Simulation summary

With HISS, we obtain for Pt on Si's site next to interstitial O in diamond cubic Si (space group Fd-3m) (net spin 1 μB at charge +1 and 0 μB at charge 0) a mass-weighted atomic displacement between the relaxed +1 and 0 charge states of 1.74 amu^½ Å and a maximum displacement of any atom between the q = +1 and q = 0 geometries of 0.10 Å. Calculations on Mn on Ga's site next to Sn on Ga's site in wurtzite GaN (space group P63mc) (charge 0, spin 5/2, about C1 symmetry, nucleus: Sn with 4 N at 2.00 to 2.05 Å, part of the defect, 3.24 Å from the atom with the most spin) with DD-PBE0 on HSE06 geometries yield a spin-up minus spin-down electron count in the atom's Voronoi cell of 0.012 electrons. With HSE06 on r2SCAN geometries, we obtain for an H atom (of a hydroxyl; nearest O at 0.968 and 2.43 Å; its O has Ga at 1.94 Å (which has 5 O), In at 2.36 Å (6 O)) at interstitial H (charge -1; as a hydroxyl; nearest metals Ga at 2.4 Å, Ga at 2.7 Å, In at 2.8 Å, In at 3.0 Å and Ga at 3.1 Å) in a-In–Ga–Zn–O with cation ratio In:Ga:Zn = 1:4:1 (remark: such values missed their lab check, which had only other elements; a learned potential made the glass; metals trap two of the electrons, and in HSE06 such forms are almost never as stable as charge +1) a ²H QCC (C_Q) of 0.296 MHz and a η (EFG) of 0.07. Calculations on one impact of a neutral 25 eV Xe atom on amorphous SiO₂ bearing F, in a rearranged configuration (incident along the normal, aimed at a point 0.1 Å from the highest Si atom, on a line that passes 0.89 Å from F 0.8 Å above the top and 0.10 Å from Si 0.4 Å below the top, slab at 0 K) with r2SCAN molecular dynamics (remark: not checked against measurements; one trajectory, not a mean; a learned potential made the glass) yield a count of broken slab bonds among the remaining atoms after relaxation of 1 and a count of newly formed bonds among the remaining slab atoms after relaxation of 2. With rev-vdW-DF2, we obtain for adsorbed HBr on clean TiC(100) (coverage 0.82 per nm², intact) (remark: the same calculation in r2SCAN+rVV10 missed its lab check; at best metastable, as a reacted form is lower in r2SCAN+rVV10) an adsorption energy (negative if bound) of -0.29 eV. With r2SCAN on HSE06 geometries, we obtain for a N-on-O substitution paired with a N-on-O substitution in rutile SnO₂ (charge 0, spin 1, about C2h symmetry, nucleus: Sn with 5 O at 2.03 to 2.08 Å and 1 N at 2.10 Å, 2.1 Å from the atom with the most spin, mean of 2 alike) (remark: the isotropic part lacks core polarization) a Fermi contact term of the ¹¹⁹Sn hyperfine interaction of 163 MHz and a ¹¹⁹Sn dipolar hyperfine coupling T (A∥ = a_iso + 2T) of 4.84 MHz. With r2SCAN+rVV10, we obtain for wurtzite ZnO with Li on 25% of the cation sites and In on 25% of the cation sites (stress-free, one quasi-random Zn24Li12In12O48 cell, uniform polarization reversal through the layered hexagonal structure) (remark: not checked against measurements) an activation barrier for ferroelectric switching of 38.6 meV per formula unit, a relative energy of the reversed state (initial state = 0, dopants not redistributed) of 2.4 meV per formula unit and a switched charge density along c divided by two (Ps) of 68.6 μC/cm². Calculations on the reaction N-H* + SiH3Cl → N-SiH3* + HCl (first ligand exchange) on β-Si₃N₄(0001) terminated with 6.0 NH₂ and 6.0 NH groups per nm² (1.50 nm² cell) with transition-state theory on HSE06-D3(BJ)//r2SCAN+rVV10 (remark: r2SCAN+rVV10 missed its lab check on barriers; the products lie above the transition state) yield a log10 k (s⁻¹) from an intermediate, T = 300 °C of 8.7 and a log10 k (s⁻¹) from an intermediate, T = 400 °C of 9.3. With r2SCAN+rVV10, we obtain for a surface O atom (bonded to H and Hf, and to Mo of the adsorbate; accepting an H bond from O; 0.1 Å above the adsorbate-free surface's top heavy atom) beside intact adsorbed Mo(NtBu)2(NMe2)2 on hydroxylated (1̄11) face of monoclinic-phase HfO₂ bearing 2.3 terminal and 2.3 bridging OH groups per square nanometer (coverage 0.57 per nm²) an O–H bond length of 0.96 Å, an O–Hf bond length of 2.08 Å, a d(O–Mo_ads) of 2.43 Å and a H-to-acceptor distance in the hydrogen bond received from oxygen of 2.25 Å. With optB88-vdW//rev-vdW-DF2, we obtain for RhCl(PF₃)₂(a) → Rh(PF₃)₂(a) + Cl(a) on the Rh(211) surface with a preadsorbed boron density of 11.2 atoms/nm² (1.78 nm² cell) (remark: the same calculation in rev-vdW-DF2 missed its lab check on clean surfaces' barriers; the surface itself rearranges; only an estimate, as no saddle converged; the clean surface's value is doubtful) a coverage-induced shift of the transition-state energy from its clean-surface value, both relative to the gas phase of 0.37 eV. With r2SCAN on r2SCAN+rVV10 geometries, we obtain for a surface O atom (bonded to H and Ta, and to Ta of the adsorbate; level with the adsorbate-free surface's top heavy atom) beside the adsorbed product of the step O-H* + Ta(NMe2)5 → O-Ta(NMe2)4* + HNMe2 on amorphous Ta₂O₅ with 4.7 OH groups/nm² (coverage 0.79 per nm²) (remark: one small patch, and a learned potential made the glass; the surface is metastable, as it has a lower form; the product may have lower forms) an initial-state Bader charge of O (no core hole) of -1.26 e and an O Bader charge (core-hole state, incl. hole charge) of -0.89 e. With LAK + Landauer transport, we obtain for Ni on the Si sublattice at the (131) twin in C54 TiSi₂ (2.74 solute atoms per nm², with a the shortest axis and c the longest) (remark: the same calculation in r2SCAN missed its lab check on pure metals' clean boundaries; may not be converged) an excess specific resistance relative to the clean boundary of 0.030 fΩ m², an ASR (area-specific resistance) of 1.94 fΩ m², a R̄ of 54.9 % and a Landauer–Büttiker conductance per unit area of 0.2835 ×10¹⁵ S/m².